DFT results

With transition-state theory on rev-vdW-DF2//r2SCAN+rVV10, we obtain for MoCl5 adsorbed on a full inhibitor layer of acetone (bound by acetone → C3H5O* + ½ H2; 3.4 per nm²), less one molecule per cell, on clean TiN(100) surface (1.78 nm² cell, gas at 10 Pa) (remark: not checked against measurements; with estimated vibrations) a log10 of the equilibrium fractional coverage by the intact molecule, ignoring reactions (400 °C) of 0.0.

Calculations on Si(NCO)4 adsorbed on a full inhibitor layer of butanethiol (bound by BuSH → C4H9S* + ½ H2; 5.9 per nm²), less one molecule per cell, on bare Mo(110) (1.54 nm² cell) with optB88-vdW//r2SCAN+rVV10 (remark: not checked against measurements) yield a molecular adsorption energy (negative if bound) of -0.72 eV.

With RPBE//r2SCAN+rVV10, we obtain for the reaction Ru(EtCp)(dmpd) → C14H19Ru* + H* (by C-H scission, with the H going to the surface's N; Ru(EtCp)(dmpd) = (2,4-dimethylpentadienyl)(ethylcyclopentadienyl)ruthenium) on bare cubic TaN(100), distorted (1.54 nm² cell) (remark: not checked against measurements; a structure isn't fully relaxed; its electronic state is in doubt; the ideal slab's distortion is peculiar to this cell) a reaction energy (from the separated reactants to the adsorbed products, with the surface annealed) of 0.84 eV.

Calculations on bis(hexafluoroacetylacetonato)copper adsorbed on amorphous Si3N4 with 4.3 NH2 and 4.3 NH per nm² (2.33 nm² cell) with r2SCAN+rVV10 (remark: a lower, reacted state exists; one patch of a glass that a learned potential made; the slab has a lower form) yield a shortest distance from the molecule's Cu to the surface's N of 2.23 Å, a shortest distance from the molecule's F to the surface's H of 2.14 Å and a net Bader charge of the adsorbed molecule of -0.19 e.

With r2SCAN+rVV10, we obtain for tricarbonyl(trimethylenemethane)ruthenium adsorbed on a full inhibitor layer of butanethiol (bound by BuSH → C4H9S* + ½ H2; 5.9 per nm²) on bare Cu(100) (1.01 nm² cell) a shortest distance from the molecule's C to an inhibitor's H of 2.74 Å, a height of the precursor's Ru above the undisturbed layer's top heavy atom of 3.4 Å and a net Bader charge of the adsorbed molecule of -0.01 e.

With r2SCAN+rVV10, we obtain for the reaction O-H* + Cu(hfac)2 → O-Cu(hfac)* + Hhfac (Cu(hfac)2 = bis(hexafluoroacetylacetonato)copper) on methylated amorphous SiO2 as a model for SiOCH, with 2.8 Si–CH3 nm⁻² and 1.4 OH nm⁻² (2.90 nm² cell) (remark: not checked against measurements; one patch of a glass that a learned potential made; the slab may have a lower form) a reaction energy (from the separated reactants to the separated products) of 0.43 eV.

Calculations on H2 adsorbed on amorphous WO3 with 4.1 OH per nm² (a model of tungsten's native oxide), carrying the product of Ru(PhEt)(Et-chd) → Ru(PhEt)* + Et-chd (1.46 nm² cell) with r2SCAN+rVV10 (remark: one patch of a glass that a learned potential made; the precursor's own reaction is doubtful) yield a shortest distance from the molecule's H to the surface's O of 2.50 Å and a net Bader charge of the adsorbed molecule of 0.00 e.

Calculations on the reaction Si(nPr)(OMe)3 → Si(nPr)(OMe)2* + OMe* (with one of the surface's OH pulled off it and onto the Si; Si(nPr)(OMe)3 = trimethoxy(propyl)silane) on hydroxylated m-ZrO2(-111), bridging OH coverage 4.5 nm⁻² (1.33 nm² cell) with r2SCAN+rVV10 (remark: this method missed its lab check on barriers; a higher saddle may lie on the way) yield a transition-state energy (relative to the separated reactants) of -1.63 eV.

Calculations on tetrakis(dimethylamido)hafnium adsorbed on a full inhibitor layer of (dimethylamino)dimethyl(3,3,3-trifluoropropyl)silane (bound by SiMe2(C2H4CF3)(NMe2) + H* → SiC5H10F3* + C2H7N; 1.7 per nm²), less one molecule per cell, on amorphous HfO2 with 6.7 OH per nm² (1.19 nm² cell) with transition-state theory on r2SCAN+rVV10 (remark: not checked against measurements; one patch of a glass that a learned potential made; with estimated vibrations) yield a Arrhenius activation energy of molecular desorption (250 °C) of 1.24 eV, a log10 of the prefactor of molecular desorption in s⁻¹ (250 °C) of 19.1, a log10 of the rate constant of molecular desorption in s⁻¹ (150 °C) of 4.2, a log10 of the rate constant of molecular desorption in s⁻¹ (250 °C) of 7.1 and a log10 of the rate constant of molecular desorption in s⁻¹ (350 °C) of 9.0.

With transition-state theory on rev-vdW-DF2//r2SCAN+rVV10, we obtain for the reaction Ru(tmm)(CO)3 → Ru(tmm)(CO)2* + CO* (Ru(tmm)(CO)3 = tricarbonyl(trimethylenemethane)ruthenium) at a full inhibitor layer of 1,3-diisopropylimidazol-2-ylidene (bound by IiPr → C9H15N2* + ½ H2; 1.9 per nm²), less one molecule per cell, on bare Ru(0001) (1.57 nm² cell, gas at 10 Pa) (remark: not checked against measurements; a higher saddle may lie on the way; the product can fall back, so it assumes a further step that takes 1 s; with estimated vibrations) a log10 of the net rate per site in s⁻¹, ignoring competing reactions (150 °C) of 3.1, a log10 of the net rate per site in s⁻¹, ignoring competing reactions (250 °C) of 2.5 and a log10 of the net rate per site in s⁻¹, ignoring competing reactions (350 °C) of 2.1.

Calculations on H2 adsorbed on amorphous Al2O3 with 7.2 OH per nm² after the reaction O-H* + Mo(PhEt)2 → O-Mo(PhEt)(PhEt·H)* (2.22 nm² cell, gas at 10 Pa) with transition-state theory on rev-vdW-DF2//r2SCAN+rVV10 (remark: not checked against measurements; one patch of a glass that a learned potential made; the slab has a lower form) yield a log10 of the equilibrium fractional coverage by the intact molecule, ignoring reactions (250 °C) of -7.5.

Calculations on tetrakis(dimethylamido)hafnium adsorbed on a full inhibitor layer of acetylacetone (enol) (bound by Hacac + OH* → C5H7O2* + H2O; 2.5 per nm²) on Ru(0001) surface covered by disordered RuO2 with 3.8 OH/nm² (Ru native-oxide model) (1.57 nm² cell) with r2SCAN+rVV10 (remark: its electronic state is in doubt; one patch of a glass that a learned potential made) yield a shortest distance from the molecule's Hf to an inhibitor's O of 2.10 Å, a height of the precursor's Hf above the undisturbed layer's top heavy atom of -0.4 Å and a net Bader charge of the adsorbed molecule of 0.77 e.

Calculations on the reaction Si-H* + MoOCl4 → Si-MoOCl3* + HCl on Si(110), with one H on each top Si atom (1.25 nm² cell, gas at 10 Pa) with transition-state theory on optB88-vdW//r2SCAN+rVV10 (remark: not checked against measurements) yield a Arrhenius activation energy of desorption of the gaseous product (250 °C) of 0.19 eV and a log10 of the rate constant of desorption of the gaseous product in s⁻¹ (250 °C) of 12.3.

Calculations on the initial uptake of bis(N,N'-diisopropylacetamidinato)manganese with no inhibitor on bare Cu(111) vs. a-SiO2 (4.1 OH/nm²) (precursor at 10 Pa) with transition-state theory on rev-vdW-DF2//r2SCAN+rVV10 (no better than guessing on published processes) (remark: this method missed its lab check on sticking probabilities; first steps on ideal surfaces, not a film's selectivity; one patch of a glass that a learned potential made; the limits are for a further step that takes 1 s or no time; the slab has a lower form; this approach missed its lab check on selectivity; uptake on Cu(111) may be too high; uptake on SiO2 may be too high) yield a lower limit of log10 of the uptake rate on Cu(111) over that on SiO2 (350 °C) of -1.6 and a upper limit of log10 of the uptake rate on Cu(111) over that on SiO2 (350 °C) of 0.0.

Calculations on the reaction C2F3O* + H2O → C2HF3O + OH* at a full inhibitor layer of CF3COOH (bound by CF3COOH → C2OF3* + O* + ½ H2; 3.4 per nm²) on clean (110) facet of W (1.48 nm² cell) with RPBE//r2SCAN+rVV10 (remark: r2SCAN+rVV10 missed its lab check on layers' densities and losses) yield an activation barrier (from the adsorbed state) of 1.05 eV, a transition-state energy (relative to the separated reactants) of 0.88 eV, a reaction energy (from the separated reactants to the adsorbed products) of 0.26 eV, a reaction energy (from the separated reactants to the separated products) of -0.20 eV, a reaction energy (from the separated reactants to the separated products, with the surface annealed) of -0.34 eV and a desorption energy of the gaseous product of -0.46 eV.

Calculations on the reaction C2H3O2* → C2H2O + HO* at a full inhibitor layer of acetic acid (bound by AcOH → C2H3O2* + ½ H2; 7.2 per nm²) on bare Pt(111) (1.67 nm² cell) with rev-vdW-DF2//r2SCAN+rVV10 (remark: r2SCAN+rVV10 missed its lab check on layers' densities and losses; other bonds change too; the products may lie far above their lowest places) yield a reaction energy (to the adsorbed products) of 1.94 eV.

With transition-state theory on optB88-vdW//r2SCAN+rVV10, we obtain for the reaction MoCl5 → MoCl4* + Cl* at a full inhibitor layer of ethanol (bound by EtOH → C2H5O* + H*; 5.1 per nm²), less one molecule per cell, on bare (001) face of TiSi2 in the C54 structure (Strukturbericht notation) (1.57 nm² cell, gas at 10 Pa) (remark: not checked against measurements; from a constrained structure, not a true saddle; the inhibitors move aside, over an unknown barrier; the slab has a lower form; the top may be a constrained point on the way into the layer; with estimated vibrations) a Arrhenius activation energy of the reaction from the adsorbed state (400 °C) of 1.47 eV, a log10 of the rate constant of the reaction from the adsorbed state in s⁻¹ (400 °C) of 2.5, a log10 of the reverse rate constant in s⁻¹ (400 °C) of -1.9 and a log10 of the reaction probability per collision (400 °C) of -0.1.

With r2SCAN+rVV10, we obtain for MoOCl4 adsorbed on Si0.5Ge0.5(100)-2×1 surface with one hydrogen atom bonded to each end of every dimer (1.22 nm² cell) (remark: an electron probably moves on adsorption; one random arrangement of the alloy) a change in the cell's dipole moment on adsorption (positive if its positive end points outward) of -0.84 e Å, a zero-point correction to the adsorption energy of 0.00 eV and a harmonic entropy of adsorption (250 °C, 1 bar) of -165 J/(mol K).